Calculated properties

Compound & System & Theory & Remark & Result \\
\hline
α-germanium & vacancy-vacancy pair (V_Ge–V_Ge), at the measured lattice, charge -3, spin 1/2, about C1 symmetry, nucleus: Ge with 3 Ge at 2.48 to 2.50 Å, 3.34 Å from the atom with the most spin & HSE06 & probably depends on the cell's size; sensitive to the k-mesh; rough, as it's sensitive to the k-mesh; the isotropic part lacks core polarization & ⁷³Ge isotropic HF parameter a -86.6 MHz; anisotropic ⁷³Ge hyperfine coupling constant b (A∥ = a + 2b) -4.22 MHz \\
single Cs atom on freestanding pristine monolayer HfSe₂ in the 1T phase & at the transition state for passing through & r2SCAN+rVV10 & the spin state depends on the k-mesh & site-projected moment of Cs (Hirshfeld scheme) 0.00 μ_B; net spin moment 1 μ_B \\
a-InGaZnO₄ with OH coverage of 6.9 nm⁻² & Cl atom (bonded to Ga of the surface) of reacted SiH2Cl2 (split into ClH2Si (on O) and Cl (on Ga)), coverage 0.86 per nm² & r2SCAN on r2SCAN+rVV10 geometries & one small patch, and a learned potential made the glass; the surface is metastable, as it has a lower form; other products may be lower & net Bader charge of the chlorine atom in the ground state -0.63 e; Bader charge of Cl with the core hole (hole charge included) 0.11 e; increase in the adsorbate's Bader electron population with the core hole (an overestimate of the charge transfer) 0.24 \\
gas-phase dissociation NEtMe2 → NEtMe + CH3 & parent molecule: ethyldimethylamine & CCSD(T)//ωB97X-D3(BJ) & not checked against measurements & bond dissociation energy at 0 K 3.26 eV \\